Compound & Symmetry & Functional & ΔE_mix vs. I4/mmm Ba2MgS2I2 and I4/mmm Sr2MgS2I2 [meV atom⁻¹] \\
\hline
BaSrMgS2I2 & I4mm & MS2 & 1.034 \\